{"compound": "YInSn2Cl8", "space_group": "P-1", "method": "r2SCAN+rVV10", "electric field gradient Vzz at Y [×10²¹ V/m²]": -3.32, "(Vxx − Vyy)/Vzz at the Y site": 0.27, "electric field gradient Vzz at In [×10²¹ V/m²]": -3.86, "(Vxx − Vyy)/Vzz at the In site": 0.68, "absolute value of the nuclear quadrupole coupling constant of indium [MHz]": 72.0, "position of the highest-frequency peak in the indium NQR spectrum [MHz]": 11.5}
{"compound": "K₂AgTaTe₄", "space_group": "Fddd", "method": "r2SCAN+rVV10", "electric field gradient Vzz at K [×10²¹ V/m²]": 0.48, "(Vxx − Vyy)/Vzz at the K site": 0.34, "absolute value of the nuclear quadrupole coupling constant of potassium [MHz]": 0.706, "position of the highest-frequency peak in the potassium NQR spectrum [MHz]": 0.360, "electric field gradient Vzz at Ag [×10²¹ V/m²]": -4.09, "(Vxx − Vyy)/Vzz at the Ag site": 0.21}
{"compound": "HfTi₂InB", "space_group": "P4/mmm", "method": "r2SCAN", "electric field gradient Vzz at Hf [×10²¹ V/m²]": -54.8, "(Vxx − Vyy)/Vzz at the Hf site": 0.01, "absolute value of the nuclear quadrupole coupling constant of hafnium [MHz]": 4467, "position of the highest-frequency peak in the hafnium NQR spectrum [MHz]": 957, "electric field gradient Vzz at Ti [×10²¹ V/m²]": -12.7, "(Vxx − Vyy)/Vzz at the Ti site": 0.03}
{"compound": "La2CrPt3As4", "space_group": "P-4m2", "method": "r2SCAN", "electric field gradient Vzz at La [×10²¹ V/m²]": 1.23, "(Vxx − Vyy)/Vzz at the La site": 0.03, "absolute value of the nuclear quadrupole coupling constant of lanthanum [MHz]": 6.13, "position of the highest-frequency peak in the lanthanum NQR spectrum [MHz]": 1.31, "electric field gradient Vzz at Cr [×10²¹ V/m²]": 0.52, "(Vxx − Vyy)/Vzz at the Cr site": 0.00}
{"compound": "YSc₂Al₉", "space_group": "P4/mmm", "method": "r2SCAN", "electric field gradient Vzz at Y [×10²¹ V/m²]": 1.99, "(Vxx − Vyy)/Vzz at the Y site": 0.00, "electric field gradient Vzz at Sc [×10²¹ V/m²]": -0.40, "(Vxx − Vyy)/Vzz at the Sc site": 0.00, "absolute value of the nuclear quadrupole coupling constant of scandium [MHz]": 2.10, "position of the highest-frequency peak in the scandium NQR spectrum [MHz]": 0.451}
{"compound": "SrLaIn₄", "space_group": "Imm2", "method": "r2SCAN", "electric field gradient Vzz at Sr [×10²¹ V/m²]": 0.94, "(Vxx − Vyy)/Vzz at the Sr site": 0.92, "absolute value of the nuclear quadrupole coupling constant of strontium [MHz]": 6.94, "position of the highest-frequency peak in the strontium NQR spectrum [MHz]": 1.07, "electric field gradient Vzz at La [×10²¹ V/m²]": -1.89, "(Vxx − Vyy)/Vzz at the La site": 0.41}
{"compound": "Mn₃C", "space_group": "Cmcm", "method": "r2SCAN", "electric field gradient Vzz at C [×10²¹ V/m²]": -1.03, "(Vxx − Vyy)/Vzz at the C site": 0.57}
{"compound": "La₄Sn₂O", "space_group": "P2₁/m", "method": "r2SCAN", "electric field gradient Vzz at O [×10²¹ V/m²]": -0.90, "(Vxx − Vyy)/Vzz at the O site": 0.39, "absolute value of the nuclear quadrupole coupling constant of oxygen [MHz]": 0.556, "position of the highest-frequency peak in the oxygen NQR spectrum [MHz]": 0.162}
{"compound": "Ba₂ZnGe₃", "space_group": "Fmmm", "method": "r2SCAN", "electric field gradient Vzz at Zn [×10²¹ V/m²]": 3.73, "(Vxx − Vyy)/Vzz at the Zn site": 0.16, "absolute value of the nuclear quadrupole coupling constant of zinc [MHz]": 11.0, "position of the highest-frequency peak in the zinc NQR spectrum [MHz]": 3.28}
{"compound": "ScTiCu₄ZnAl", "space_group": "P4/mmm", "method": "r2SCAN", "electric field gradient Vzz at Zn [×10²¹ V/m²]": -0.75, "(Vxx − Vyy)/Vzz at the Zn site": 0.00, "absolute value of the nuclear quadrupole coupling constant of zinc [MHz]": 2.22, "position of the highest-frequency peak in the zinc NQR spectrum [MHz]": 0.665, "electric field gradient Vzz at Al [×10²¹ V/m²]": 0.29, "(Vxx − Vyy)/Vzz at the Al site": 0.00}
{"compound": "BaAu6Si2", "space_group": "P4/mmm", "method": "r2SCAN", "electric field gradient Vzz at Ba [×10²¹ V/m²]": 3.52, "(Vxx − Vyy)/Vzz at the Ba site": 0.00, "absolute value of the nuclear quadrupole coupling constant of barium [MHz]": 20.1, "position of the highest-frequency peak in the barium NQR spectrum [MHz]": 10.0, "electric field gradient Vzz at Si [×10²¹ V/m²]": -1.36, "(Vxx − Vyy)/Vzz at the Si site": 0.00}
{"compound": "Pd2AuSn2", "space_group": "P-3m1", "method": "r2SCAN", "electric field gradient Vzz at Pd [×10²¹ V/m²]": 1.60, "(Vxx − Vyy)/Vzz at the Pd site": 0.00, "absolute value of the nuclear quadrupole coupling constant of palladium [MHz]": 25.5, "position of the highest-frequency peak in the palladium NQR spectrum [MHz]": 7.65, "electric field gradient Vzz at Sn [×10²¹ V/m²]": -10.5, "(Vxx − Vyy)/Vzz at the Sn site": 0.00}
{"compound": "Sc₂FeRh₅", "space_group": "Pbam", "method": "r2SCAN", "electric field gradient Vzz at Sc [×10²¹ V/m²]": 0.17, "(Vxx − Vyy)/Vzz at the Sc site": 0.95, "absolute value of the nuclear quadrupole coupling constant of scandium [MHz]": 0.893, "position of the highest-frequency peak in the scandium NQR spectrum [MHz]": 0.173, "electric field gradient Vzz at Fe [×10²¹ V/m²]": 2.29, "(Vxx − Vyy)/Vzz at the Fe site": 0.48}
{"compound": "Fe(PO₄)F", "space_group": "C2/c", "method": "r2SCAN+U", "electric field gradient Vzz at Fe [×10²¹ V/m²]": -2.89, "(Vxx − Vyy)/Vzz at the Fe site": 0.54, "electric field gradient Vzz at P [×10²¹ V/m²]": 1.09, "(Vxx − Vyy)/Vzz at the P site": 0.43, "electric field gradient Vzz at F [×10²¹ V/m²]": 11.8, "(Vxx − Vyy)/Vzz at the F site": 0.20}
{"compound": "CaIn2Sb", "space_group": "P4/mmm", "method": "r2SCAN+rVV10", "electric field gradient Vzz at Ca [×10²¹ V/m²]": 1.51, "(Vxx − Vyy)/Vzz at the Ca site": 0.00, "absolute value of the nuclear quadrupole coupling constant of calcium [MHz]": 1.49, "position of the highest-frequency peak in the calcium NQR spectrum [MHz]": 0.319, "electric field gradient Vzz at In [×10²¹ V/m²]": -7.88, "(Vxx − Vyy)/Vzz at the In site": 0.11}
{"compound": "CaZnPb", "space_group": "P63mc", "method": "r2SCAN", "electric field gradient Vzz at Ca [×10²¹ V/m²]": 0.14, "(Vxx − Vyy)/Vzz at the Ca site": 0.00, "absolute value of the nuclear quadrupole coupling constant of calcium [MHz]": 0.142, "position of the highest-frequency peak in the calcium NQR spectrum [MHz]": 0.030, "electric field gradient Vzz at Zn [×10²¹ V/m²]": 2.37, "(Vxx − Vyy)/Vzz at the Zn site": 0.00}